1. a-InGaZnO (In:Ga:Zn = 4:1:1), O atom (bonded to 2 In and 1 Ga; 3.33 Å from the defect) at an O vacancy (charge +2; the missing O was bonded to 3 In and 1 Ga; nearest metals Ga at 2.3 Å, In at 2.6 Å, In at 2.6 Å, In at 2.6 Å and Zn at 2.7 Å): HSE06 on r²SCAN geometries (remark: such values missed their lab check; a learned potential made the glass) ¹⁷O quadrupole coupling C_Q (eQV_zz/h) 4.65 MHz
2. a-InGaZnO (In:Ga:Zn = 1:1:4), O atom (of a hydroxyl; neighbours Zn at 1.98 Å (which has 3 O), Zn at 2.01 Å (4 O), Zn at 2.15 Å (5 O); H at 1.002 Å; 1.0 Å from the defect) at interstitial H (charge -1; as a hydroxyl; nearest metals Zn at 2.3 Å, Zn at 2.7 Å, Zn at 2.7 Å, Ga at 2.8 Å and In at 2.8 Å): HSE06 on r²SCAN geometries (remark: such values missed their lab check; a learned potential made the glass; metals trap two of the electrons, and in HSE06 such forms are almost never as stable as charge +1; includes a lasting rearrangement of the glass) ¹⁷O quadrupole coupling C_Q (eQV_zz/h) -3.80 MHz, asymmetry η_Q of the quadrupole coupling tensor 0.64
3. a-InGaZnO (In:Ga:Zn = 1:3:2), O atom (bonded to 2 Ga and 1 Zn at 1.83 to 2.01 Å), defect-free, quenched sample 6: LAK on r²SCAN geometries (remark: such values missed their lab check; a learned potential made the glass) ¹⁷O quadrupole coupling C_Q (eQV_zz/h) -3.57 MHz
4. a-InGaZnO (In:Ga:Zn = 2:3:1), O atom (bonded to 1 In, 1 Ga and 1 Zn; 2.73 Å from the defect) at an O vacancy (charge +2; the missing O was bonded to 2 In and 1 Ga; nearest metals In at 1.7 Å, Ga at 2.1 Å, In at 2.5 Å, Ga at 2.8 Å and Zn at 3.0 Å): LAK on r²SCAN geometries (remark: such values missed their lab check; a learned potential made the glass; includes a lasting rearrangement of the glass) ¹⁷O quadrupole coupling C_Q (eQV_zz/h) 5.54 MHz
5. non-crystalline Ga-Zn oxide of metal composition Ga:Zn = 2:1, O atom (bonded to 3 Ga and 1 Zn at 1.88 to 2.14 Å), defect-free, quenched sample 4: r²SCAN with semicore states (remark: such values missed their lab check; a learned potential made the glass) ¹⁷O quadrupole coupling C_Q (eQV_zz/h) 2.56 MHz
6. non-crystalline In-Ga oxide of metal composition In:Ga = 1:2, O atom (bonded to 1 In and 2 Ga; 2.56 Å from the defect) at an O vacancy holding one H (charge -1; as H on metal; the missing O was bonded to 1 In and 2 Ga; nearest metals Ga at 1.7 Å, Ga at 1.9 Å, In at 2.2 Å, In at 3.2 Å and Ga at 3.5 Å): r²SCAN (remark: such values missed their lab check; a learned potential made the glass; the structure isn't a minimum in HSE06; metals trap two of the electrons, and in HSE06 such forms are almost never as stable as charge +1) ¹⁷O quadrupole coupling C_Q (eQV_zz/h) 5.17 MHz, asymmetry η_Q of the quadrupole coupling tensor 0.63
7. a-InGaZnO (In:Ga:Zn = 3:2:1), O atom (bonded to 1 In and 2 Ga; 3.16 Å from the defect) at an O vacancy holding one H (charge +1; as H on metal; the missing O was bonded to 1 In, 1 Ga and 1 Zn; nearest metals Ga at 1.8 Å, Zn at 1.9 Å, In at 2.3 Å, Ga at 3.2 Å and Ga at 3.5 Å): r²SCAN (remark: such values missed their lab check; a learned potential made the glass) ¹⁷O quadrupole coupling C_Q (eQV_zz/h) 4.75 MHz, asymmetry η_Q of the quadrupole coupling tensor 0.44
8. a-InGaZnO (In:Ga:Zn = 3:1:1), O atom (bonded to 2 In and 1 Zn; 3.51 Å from the defect) at an O vacancy (charge 0; the missing O was bonded to 4 In; nearest metals In at 1.8 Å, In at 1.9 Å, In at 2.3 Å, In at 2.8 Å and Zn at 3.8 Å): LAK on r²SCAN geometries (remark: such values missed their lab check; a learned potential made the glass; the structure isn't a minimum in HSE06; includes a lasting rearrangement of the glass) ¹⁷O quadrupole coupling C_Q (eQV_zz/h) 5.39 MHz
9. a-InGaZnO (In:Ga:Zn = 2:1:1), O atom (bonded to 2 Ga and 1 Zn; to 2 Ga and 2 Zn without the defect; 2.27 Å from the defect) at an O vacancy holding two H (charge 0; as two H on metals; the missing O was bonded to 1 In, 2 Ga and 1 Zn; nearest metals Ga at 1.7 Å, Zn at 1.8 Å, In at 2.2 Å, Ga at 3.1 Å and In at 3.7 Å): HSE06 on r²SCAN geometries (remark: such values missed their lab check; a learned potential made the glass) ¹⁷O quadrupole coupling C_Q (eQV_zz/h) 5.12 MHz
10. non-crystalline In-Zn oxide of metal composition In:Zn = 1:2, O atom (neighbours Zn at 1.96 Å (which has 4 O), Zn at 1.98 Å (4 O), In at 2.14 Å (5 O), In at 2.46 Å (5 O); 3.73 Å from the defect) at an O vacancy (charge +2; the missing O was bonded to 5 Zn; nearest metals Zn at 2.0 Å, Zn at 2.1 Å, Zn at 2.1 Å, Zn at 2.5 Å and Zn at 2.5 Å): r²SCAN (remark: such values missed their lab check; a learned potential made the glass; includes a lasting rearrangement of the glass) ¹⁷O quadrupole coupling C_Q (eQV_zz/h) -1.29 MHz, asymmetry η_Q of the quadrupole coupling tensor 0.70
11. amorphous In-Ga oxide (In:Ga = 2:1), O atom (bonded to 1 In and 2 Ga; 3.69 Å from the defect) at an O vacancy (charge 0; the missing O was bonded to 2 In and 1 Ga; nearest metals Ga at 1.6 Å, In at 2.0 Å, In at 2.6 Å, In at 3.1 Å and In at 3.4 Å): HSE06 on r²SCAN geometries (remark: such values missed their lab check; a learned potential made the glass) ¹⁷O quadrupole coupling C_Q (eQV_zz/h) -3.74 MHz
12. a-InGaZnO (In:Ga:Zn = 2:1:3), O atom (bonded to 1 In and 3 Zn at 1.93 to 2.20 Å), defect-free, quenched sample 7: LAK on r²SCAN geometries (remark: such values missed their lab check; a learned potential made the glass) ¹⁷O quadrupole coupling C_Q (eQV_zz/h) -1.60 MHz